DFT results

bare (111)-oriented copper surface, ordered monolayer of the carboxylic acid C13H23F3O2 (R-COOH → RCOO* + ½ H2, R = 12,12,12-trifluorododecyl), grafting density 3.04 molecules/nm², 1 per simulation cell; optB88-vdW on rev-vdW-DF2 geometries (remark: not checked against measurements); average reaction energy per adsorbate (uncoated surface and gas as reference, negative = favourable): -2.04 eV
clean anatase TiO₂(101) surface, ordered monolayer of the amine C18H39N (R-NH2 → RNH2*, R = octadecyl), grafting density 2.58 molecules/nm², 1 per simulation cell; BEEF-vdW on rev-vdW-DF2 geometries (remark: not checked against measurements); average reaction energy per adsorbate (uncoated surface and gas as reference, negative = favourable): -2.15 eV
bare (1̄11)-oriented monoclinic HfO₂ surface, ordered monolayer of the alcohol C8H18O (R-OH → RO* + H*, R = octyl, H* on a surface anion), grafting density 2.29 molecules/nm², 1 per simulation cell; rev-vdW-DF2 (remark: not checked against measurements); average reaction energy per adsorbate (uncoated surface and gas as reference, negative = favourable): -2.13 eV; ΔE_rxn per unit area (vs uncoated surface + gas, negative if exothermic): -4.9 eV/nm²
bare α-Al2O3(0001), ordered monolayer of the amine C6H7N (R-NH2 → RNH2*, R = phenyl), 3.41 molecules per nm², 2 per cell; BEEF-vdW on rev-vdW-DF2 geometries (remark: not checked against measurements); average reaction energy per adsorbate (uncoated surface and gas as reference, negative = favourable): -1.55 eV
bare (110)-oriented molybdenum surface, ordered monolayer of the carboxylic acid C12H24O2 (R-COOH → RCOO* + ½ H2, R = undecyl), grafting density 3.58 molecules/nm², 1 per simulation cell; rev-vdW-DF2 (remark: not checked against measurements; a carboxylate has bent over, and binds through its carbon too); average reaction energy per adsorbate (uncoated surface and gas as reference, negative = favourable): -3.24 eV; ΔE_rxn per unit area (vs uncoated surface + gas, negative if exothermic): -11.6 eV/nm²
bare W(110), ordered monolayer of the thiol C12H26S (R-SH → RS* + ½ H2, R = dodecyl), 3.54 molecules per nm², 1 per cell; r²SCAN+rVV10 on rev-vdW-DF2 geometries (remark: not checked against measurements); average reaction energy per adsorbate (uncoated surface and gas as reference, negative = favourable): -3.51 eV; work function of the bare surface: 5.02 eV
bare (0001)-oriented cobalt surface, ordered monolayer of the alkyne C6H10 (R-C≡CH → RCC* + ½ H2, R = butyl), grafting density 3.81 molecules/nm², 1 per simulation cell; r²SCAN+rVV10 on rev-vdW-DF2 geometries (remark: not checked against measurements); average reaction energy per adsorbate (uncoated surface and gas as reference, negative = favourable): -2.25 eV; work function of the bare surface: 5.12 eV
bare (0001)-oriented ruthenium surface, ordered monolayer of the carboxylic acid C3H6O2 (R-COOH → RCOO* + ½ H2, R = ethyl), grafting density 4.54 molecules/nm², 2 per simulation cell; r²SCAN+rVV10 on rev-vdW-DF2 geometries (remark: not checked against measurements); average reaction energy per adsorbate (uncoated surface and gas as reference, negative = favourable): -1.72 eV; work function of the bare surface: 5.16 eV
uncoated TiN(100) substrate, ordered monolayer of the carboxylic acid C7H6O2 (R-COOH → RCOO* + ½ H2, R = phenyl), grafting density 3.2 molecules/nm², 2 per simulation cell; optB88-vdW on rev-vdW-DF2 geometries (remark: not checked against measurements); average reaction energy per adsorbate (uncoated surface and gas as reference, negative = favourable): -2.77 eV
α-quartz SiO2(0001) with 9.7 geminal silanols per nm², ordered monolayer of the aminosilane C10H17NSi (O-H* + R-SiMe2(NMe2) → O-SiMe2R* + HNMe2, R = phenyl), 2.44 molecules per nm², 2 per cell; r²SCAN+rVV10 on rev-vdW-DF2 geometries (remark: not checked against measurements); average reaction energy per adsorbate (uncoated surface and gas as reference, negative = favourable): -0.85 eV
bare (001)-oriented monoclinic WO₃ surface, ordered monolayer of the carboxylic acid C7H6O2 (R-COOH → RCOO* + H*, R = phenyl, H* on a surface anion), grafting density 1.84 molecules/nm², 1 per simulation cell; rev-vdW-DF2 (remark: not checked against measurements; protons moved, so the layer isn't quite the equation's product); average reaction energy per adsorbate (uncoated surface and gas as reference, negative = favourable): -1.39 eV; ΔE_rxn per unit area (vs uncoated surface + gas, negative if exothermic): -2.6 eV/nm²
uncoated Cu₂O(111) substrate, ordered monolayer of the thiol C11H24OS (R-SH → RS* + H*, R = 11-hydroxyundecyl, H* on a surface anion), grafting density 4.84 molecules/nm², 3 per simulation cell; optB88-vdW on rev-vdW-DF2 geometries (remark: not checked against measurements; a non-stoichiometric surface may be more stable; the molecules pull a cation off the surface, and may etch it); average reaction energy per adsorbate (uncoated surface and gas as reference, negative = favourable): -3.07 eV